[r2SCAN+rVV10] ordered Ta0.5Nb0.5C (space group R-3m, No. 166): r2SCAN+rVV10 work of adhesion Wad with Ni(111) = 3.32 J m-2, γ_int with Ni(111) (r²SCAN+rVV10) = 1.13 J m-2, Wad/W_coh with Ni(111) (r²SCAN+rVV10) = 0.67